Relaxed structures from a DFT study of SiH3CH3 adsorbed on Si-terminated NiSi2(111) precovered with 9.5 Cl per nm²

They can include metastable forms and reference structures, such as a clean host or a free molecule. Learned potentials proposed many of the starting structures, and made any amorphous part.

A slab (CCl11H6Ni36Si73), relaxed in rev-vdW-DF2 with the first 54 atoms held:
127
Lattice="11.5344 0 0 -5.7672 9.9891 0 0 0 30" pbc="T T F"
Si 0 2.22 6
Si 3.845 2.22 6
Si 7.69 2.22 6
Si -1.922 5.55 6
Si 1.922 5.55 6
Si 5.767 5.55 6
Si -3.845 8.879 6
Si 0 8.879 6
Si 3.845 8.879 6
Ni 1.922 1.11 6.785
Ni 5.767 1.11 6.785
Ni 9.612 1.11 6.785
Ni 0 4.44 6.785
Ni 3.845 4.44 6.785
Ni 7.69 4.44 6.785
Ni -1.922 7.769 6.785
Ni 1.922 7.769 6.785
Ni 5.767 7.769 6.785
Si 0 0 7.57
Si 3.845 0 7.57
Si 7.69 0 7.57
Si -1.922 3.33 7.57
Si 1.922 3.33 7.57
Si 5.767 3.33 7.57
Si -3.845 6.659 7.57
Si 0 6.659 7.57
Si 3.845 6.659 7.57
Si 1.922 1.11 9.139
Si 5.767 1.11 9.139
Si 9.612 1.11 9.139
Si 0 4.44 9.139
Si 3.845 4.44 9.139
Si 7.69 4.44 9.139
Si -1.922 7.769 9.139
Si 1.922 7.769 9.139
Si 5.767 7.769 9.139
Ni 0 0 9.924
Ni 3.845 0 9.924
Ni 7.69 0 9.924
Ni -1.922 3.33 9.924
Ni 1.922 3.33 9.924
Ni 5.767 3.33 9.924
Ni -3.845 6.659 9.924
Ni 0 6.659 9.924
Ni 3.845 6.659 9.924
Si 0 2.22 10.709
Si 3.845 2.22 10.709
Si 7.69 2.22 10.709
Si -1.922 5.55 10.709
Si 1.922 5.55 10.709
Si 5.767 5.55 10.709
Si -3.845 8.879 10.709
Si 0 8.879 10.709
Si 3.845 8.879 10.709
Si 0.025 0.002 12.292
Si -1.91 3.312 12.29
Si 1.946 3.332 12.27
Si 5.781 3.305 12.279
Si -3.821 6.634 12.31
Si 0.03 6.644 12.308
Si 3.892 6.645 12.287
Si -1.893 9.987 12.289
Si 1.951 9.987 12.294
Ni 0.025 2.223 13.03
Ni 3.845 2.212 13.02
Ni 7.696 2.208 13.035
Ni 1.981 5.549 13.003
Ni 0.036 8.89 13.046
Ni 3.881 8.88 13.04
Ni -1.903 5.509 13.074
Ni 5.797 5.5 13.066
Ni -3.823 8.886 13.058
Si 9.627 1.126 13.824
Si 5.787 7.729 13.775
Si -1.883 7.758 13.755
Si 1.957 7.762 13.837
Si 1.94 1.117 13.891
Si 5.765 1.129 13.904
Si 0.069 4.433 13.861
Si 3.879 4.405 13.94
Si 7.714 4.395 13.936
Si 0.085 2.212 15.441
Si 3.796 2.198 15.408
Si 2.043 5.567 15.38
Si 7.689 2.192 15.48
Si 5.809 5.414 15.529
Si -1.777 5.496 15.535
Si -3.795 8.813 15.495
Si 3.89 8.849 15.488
Si 0.087 8.891 15.504
Ni -1.823 7.729 15.975
Ni 5.803 7.668 15.996
Ni 9.648 1.104 16.055
Ni 0.199 4.445 16.131
Ni 1.995 7.752 16.103
Ni 1.932 0.976 16.173
Ni 5.742 1.133 16.179
Ni 7.867 4.412 16.212
Ni 3.856 4.361 16.282
Si -3.746 6.688 16.857
Si -1.835 9.868 16.937
Si 5.715 9.857 16.893
Si 7.721 0.002 16.999
Si -1.661 3.274 16.971
Si 3.91 6.625 16.997
Si 0.089 6.665 16.956
Si 5.206 2.941 17.609
Si 1.952 4.004 17.596
Cl 1.813 1.954 18.233
Cl 7.044 3.884 18.274
Cl -3.766 6.89 18.914
Cl -1.474 3.241 19.044
Cl 4.267 6.746 19.035
Cl -0.29 6.857 18.977
Cl -1.927 9.62 18.985
Cl 5.568 9.728 18.956
Cl 7.71 0.052 19.071
Cl 1.889 4.694 19.548
Cl 4.648 2.67 19.608
H 6.152 5.019 21.127
H 7.81 2.418 21.201
H 7.799 5.441 21.657
C 6.871 4.931 21.954
Si 7.209 3.13 22.369
H 5.948 2.425 22.748
H 6.457 5.459 22.825
H 8.163 3.032 23.513

A slab (CCl11H6Ni36Si73), relaxed in rev-vdW-DF2 with the first 54 atoms held:
127
Lattice="11.5344 0 0 -5.7672 9.9891 0 0 0 30" pbc="T T F"
Si 0 2.22 6
Si 3.845 2.22 6
Si 7.69 2.22 6
Si -1.922 5.55 6
Si 1.922 5.55 6
Si 5.767 5.55 6
Si -3.845 8.879 6
Si 0 8.879 6
Si 3.845 8.879 6
Ni 1.922 1.11 6.785
Ni 5.767 1.11 6.785
Ni 9.612 1.11 6.785
Ni 0 4.44 6.785
Ni 3.845 4.44 6.785
Ni 7.69 4.44 6.785
Ni -1.922 7.769 6.785
Ni 1.922 7.769 6.785
Ni 5.767 7.769 6.785
Si 0 0 7.57
Si 3.845 0 7.57
Si 7.69 0 7.57
Si -1.922 3.33 7.57
Si 1.922 3.33 7.57
Si 5.767 3.33 7.57
Si -3.845 6.659 7.57
Si 0 6.659 7.57
Si 3.845 6.659 7.57
Si 1.922 1.11 9.139
Si 5.767 1.11 9.139
Si 9.612 1.11 9.139
Si 0 4.44 9.139
Si 3.845 4.44 9.139
Si 7.69 4.44 9.139
Si -1.922 7.769 9.139
Si 1.922 7.769 9.139
Si 5.767 7.769 9.139
Ni 0 0 9.924
Ni 3.845 0 9.924
Ni 7.69 0 9.924
Ni -1.922 3.33 9.924
Ni 1.922 3.33 9.924
Ni 5.767 3.33 9.924
Ni -3.845 6.659 9.924
Ni 0 6.659 9.924
Ni 3.845 6.659 9.924
Si 0 2.22 10.709
Si 3.845 2.22 10.709
Si 7.69 2.22 10.709
Si -1.922 5.55 10.709
Si 1.922 5.55 10.709
Si 5.767 5.55 10.709
Si -3.845 8.879 10.709
Si 0 8.879 10.709
Si 3.845 8.879 10.709
Si 7.718 0.001 12.279
Si -1.905 3.305 12.289
Si 1.951 3.312 12.308
Si 5.777 3.308 12.27
Si 7.701 6.636 12.292
Si 0.033 6.652 12.31
Si 3.865 6.658 12.291
Si -5.75 9.965 12.294
Si -1.885 9.955 12.287
Ni 0.009 2.184 13.046
Ni 3.875 2.17 13.002
Ni 7.697 2.224 13.02
Ni 5.777 5.526 13.029
Ni -3.826 8.847 13.04
Ni 3.858 8.88 13.036
Ni -1.917 5.527 13.058
Ni 1.967 5.553 13.074
Ni 0.058 8.879 13.066
Si 1.946 1.083 13.834
Si 0.029 4.412 13.758
Si 5.761 7.748 13.821
Si -1.876 7.772 13.777
Si 5.815 1.098 13.94
Si 9.594 1.103 13.904
Si 3.884 4.383 13.861
Si 7.693 4.42 13.891
Si 1.973 7.77 13.938
Si 3.89 2.108 15.379
Si 7.685 2.273 15.408
Si 5.817 5.478 15.44
Si 0.034 2.141 15.503
Si -1.839 5.54 15.498
Si 2.039 5.452 15.537
Si -3.793 8.854 15.487
Si 0.139 8.911 15.53
Si 3.87 8.893 15.48
Ni 0.084 4.375 15.979
Ni -1.814 7.788 15.998
Ni 1.975 1.056 16.099
Ni 3.937 4.265 16.131
Ni 5.793 7.739 16.052
Ni 9.58 1.121 16.18
Ni 7.811 4.498 16.173
Ni 2.037 7.631 16.215
Ni 5.841 1.14 16.28
Si -1.774 3.314 16.939
Si 0.026 6.56 16.867
Si -3.755 6.77 16.893
Si 1.96 3.248 16.956
Si 4.025 6.461 16.97
Si -5.751 9.96 16.988
Si -1.861 9.951 16.996
Si 7.745 0.679 17.607
Si 5.196 2.967 17.595
Cl 6.901 4.114 18.231
Cl 2.085 8.609 18.277
Cl -0.148 6.477 18.927
Cl -1.61 3.523 18.99
Cl 1.599 3.464 18.978
Cl 4.152 6.317 19.041
Cl -3.714 6.96 18.957
Cl -1.791 9.585 19.033
Cl 5.744 9.936 19.061
Cl 4.566 2.681 19.548
Cl 7.683 1.3 19.606
H 3.658 8.575 21.232
H 10.162 1.559 21.46
H -0.042 0.649 22.216
C 10.438 0.942 22.328
Si 3.562 9.42 22.46
H 2.135 9.823 22.637
H 10.354 1.564 23.231
H 3.961 8.584 23.632

A slab (CCl11H6Ni36Si73), relaxed in rev-vdW-DF2 with the first 54 atoms held:
127
Lattice="11.5344 0 0 -5.7672 9.9891 0 0 0 30" pbc="T T F"
Si 0 2.22 6
Si 3.845 2.22 6
Si 7.69 2.22 6
Si -1.922 5.55 6
Si 1.922 5.55 6
Si 5.767 5.55 6
Si -3.845 8.879 6
Si 0 8.879 6
Si 3.845 8.879 6
Ni 1.922 1.11 6.785
Ni 5.767 1.11 6.785
Ni 9.612 1.11 6.785
Ni 0 4.44 6.785
Ni 3.845 4.44 6.785
Ni 7.69 4.44 6.785
Ni -1.922 7.769 6.785
Ni 1.922 7.769 6.785
Ni 5.767 7.769 6.785
Si 0 0 7.57
Si 3.845 0 7.57
Si 7.69 0 7.57
Si -1.922 3.33 7.57
Si 1.922 3.33 7.57
Si 5.767 3.33 7.57
Si -3.845 6.659 7.57
Si 0 6.659 7.57
Si 3.845 6.659 7.57
Si 1.922 1.11 9.139
Si 5.767 1.11 9.139
Si 9.612 1.11 9.139
Si 0 4.44 9.139
Si 3.845 4.44 9.139
Si 7.69 4.44 9.139
Si -1.922 7.769 9.139
Si 1.922 7.769 9.139
Si 5.767 7.769 9.139
Ni 0 0 9.924
Ni 3.845 0 9.924
Ni 7.69 0 9.924
Ni -1.922 3.33 9.924
Ni 1.922 3.33 9.924
Ni 5.767 3.33 9.924
Ni -3.845 6.659 9.924
Ni 0 6.659 9.924
Ni 3.845 6.659 9.924
Si 0 2.22 10.709
Si 3.845 2.22 10.709
Si 7.69 2.22 10.709
Si -1.922 5.55 10.709
Si 1.922 5.55 10.709
Si 5.767 5.55 10.709
Si -3.845 8.879 10.709
Si 0 8.879 10.709
Si 3.845 8.879 10.709
Si 0.026 0.002 12.292
Si -1.91 3.312 12.291
Si 1.946 3.332 12.27
Si 5.781 3.305 12.278
Si -3.821 6.634 12.31
Si 0.03 6.644 12.308
Si 3.892 6.645 12.287
Si -1.893 9.987 12.289
Si 1.951 9.987 12.294
Ni 0.025 2.223 13.03
Ni 3.845 2.212 13.02
Ni 7.695 2.208 13.035
Ni 1.981 5.549 13.005
Ni 0.036 8.891 13.046
Ni 3.881 8.88 13.039
Ni -1.903 5.509 13.074
Ni 5.796 5.5 13.066
Ni -3.823 8.886 13.058
Si 9.627 1.126 13.825
Si 5.787 7.729 13.775
Si -1.883 7.759 13.754
Si 1.958 7.763 13.837
Si 1.941 1.117 13.891
Si 5.765 1.13 13.906
Si 0.069 4.433 13.86
Si 3.879 4.404 13.941
Si 7.714 4.395 13.934
Si 0.086 2.211 15.441
Si 3.796 2.199 15.408
Si 2.043 5.568 15.382
Si 7.689 2.191 15.479
Si 5.808 5.415 15.528
Si -1.777 5.496 15.535
Si -3.795 8.814 15.496
Si 0.087 8.892 15.505
Si 3.892 8.85 15.487
Ni -1.824 7.729 15.974
Ni 5.803 7.669 15.995
Ni 9.648 1.104 16.056
Ni 0.199 4.444 16.131
Ni 1.996 7.755 16.102
Ni 1.933 0.976 16.174
Ni 5.741 1.134 16.182
Ni 7.867 4.411 16.209
Ni 3.855 4.361 16.283
Si -3.747 6.687 16.856
Si 0.09 6.666 16.95
Si -1.835 9.867 16.94
Si 5.715 9.858 16.893
Si 7.721 0.004 17.001
Si -1.661 3.273 16.971
Si 3.91 6.627 16.997
Si 5.2 2.939 17.616
Si 1.951 4.005 17.598
Cl 1.819 1.955 18.235
Cl 7.043 3.884 18.267
Cl -3.763 6.889 18.914
Cl -1.472 3.244 19.045
Cl 4.265 6.746 19.034
Cl -0.289 6.86 18.968
Cl -1.928 9.617 18.987
Cl 5.573 9.727 18.957
Cl 7.712 0.058 19.077
Cl 1.883 4.695 19.549
Cl 4.66 2.676 19.621
H 7.834 4.548 20.994
H -2.114 7.091 21.696
H -0.792 5.067 21.799
C 7.992 4.729 22.067
Si -1.997 5.754 22.355
H 7.101 5.241 22.459
H 8.071 3.753 22.566
H -1.777 5.976 23.816

A slab (CCl11H6Ni36Si73), relaxed in rev-vdW-DF2 with the first 54 atoms held:
127
Lattice="11.5344 0 0 -5.7672 9.9891 0 0 0 30" pbc="T T F"
Si 0 2.22 6
Si 3.845 2.22 6
Si 7.69 2.22 6
Si -1.922 5.55 6
Si 1.922 5.55 6
Si 5.767 5.55 6
Si -3.845 8.879 6
Si 0 8.879 6
Si 3.845 8.879 6
Ni 1.922 1.11 6.785
Ni 5.767 1.11 6.785
Ni 9.612 1.11 6.785
Ni 0 4.44 6.785
Ni 3.845 4.44 6.785
Ni 7.69 4.44 6.785
Ni -1.922 7.769 6.785
Ni 1.922 7.769 6.785
Ni 5.767 7.769 6.785
Si 0 0 7.57
Si 3.845 0 7.57
Si 7.69 0 7.57
Si -1.922 3.33 7.57
Si 1.922 3.33 7.57
Si 5.767 3.33 7.57
Si -3.845 6.659 7.57
Si 0 6.659 7.57
Si 3.845 6.659 7.57
Si 1.922 1.11 9.139
Si 5.767 1.11 9.139
Si 9.612 1.11 9.139
Si 0 4.44 9.139
Si 3.845 4.44 9.139
Si 7.69 4.44 9.139
Si -1.922 7.769 9.139
Si 1.922 7.769 9.139
Si 5.767 7.769 9.139
Ni 0 0 9.924
Ni 3.845 0 9.924
Ni 7.69 0 9.924
Ni -1.922 3.33 9.924
Ni 1.922 3.33 9.924
Ni 5.767 3.33 9.924
Ni -3.845 6.659 9.924
Ni 0 6.659 9.924
Ni 3.845 6.659 9.924
Si 0 2.22 10.709
Si 3.845 2.22 10.709
Si 7.69 2.22 10.709
Si -1.922 5.55 10.709
Si 1.922 5.55 10.709
Si 5.767 5.55 10.709
Si -3.845 8.879 10.709
Si 0 8.879 10.709
Si 3.845 8.879 10.709
Si 0.026 0.002 12.292
Si -1.911 3.312 12.291
Si 1.946 3.332 12.27
Si 5.781 3.305 12.279
Si -3.822 6.634 12.31
Si 0.03 6.644 12.308
Si 3.893 6.645 12.287
Si -1.893 9.987 12.289
Si 1.951 9.986 12.294
Ni 0.025 2.223 13.029
Ni 3.845 2.212 13.021
Ni 7.695 2.207 13.035
Ni 1.982 5.55 13.003
Ni 0.036 8.89 13.046
Ni 3.882 8.879 13.04
Ni -1.903 5.509 13.074
Ni 5.797 5.5 13.066
Ni -3.823 8.886 13.058
Si 9.627 1.126 13.824
Si 5.787 7.728 13.777
Si -1.884 7.758 13.757
Si 1.957 7.763 13.836
Si 1.941 1.117 13.89
Si 5.764 1.129 13.905
Si 0.069 4.434 13.859
Si 3.879 4.405 13.941
Si 7.713 4.395 13.935
Si 0.087 2.212 15.439
Si 3.797 2.198 15.409
Si 2.043 5.568 15.38
Si 7.689 2.19 15.479
Si 5.809 5.414 15.531
Si -1.779 5.496 15.535
Si -3.795 8.812 15.497
Si 3.892 8.848 15.487
Si 0.085 8.889 15.504
Ni -1.825 7.728 15.978
Ni 5.804 7.667 15.998
Ni 9.649 1.103 16.056
Ni 0.199 4.447 16.128
Ni 1.995 7.754 16.102
Ni 1.932 0.976 16.172
Ni 5.741 1.132 16.18
Ni 7.866 4.409 16.212
Ni 3.855 4.361 16.282
Si -3.747 6.685 16.866
Si -1.836 9.867 16.939
Si 5.716 9.857 16.891
Si 7.721 0.003 16.999
Si -1.663 3.273 16.962
Si 3.909 6.626 16.997
Si 0.089 6.666 16.955
Si 5.205 2.94 17.613
Si 1.951 4.005 17.596
Cl 1.809 1.955 18.232
Cl 7.046 3.876 18.275
Cl -3.761 6.874 18.926
Cl -1.463 3.263 19.035
Cl 4.257 6.75 19.034
Cl -0.283 6.865 18.976
Cl -1.935 9.618 18.986
Cl 5.58 9.719 18.957
Cl 7.714 0.058 19.074
Cl 1.885 4.692 19.549
Cl 4.646 2.673 19.608
H 9.953 1.115 21.212
H 7.344 2.726 21.325
H -2.264 3.966 22.107
C 9.494 1.193 22.208
Si 8.441 2.743 22.338
H 8.887 0.291 22.373
H 10.3 1.203 22.956
H 7.825 2.847 23.694
